Simulation summary

* magnesium tantalum oxide Mg2Ta2O7 in C2/m: GGA-PBEsol average volume per atom 14 A^3/atom
* zirconium nickel silicide ZrNiSi in Pnma: r²SCAN (remark: without LO-TO splitting) highest Γ-point phonon frequency 399 1/cm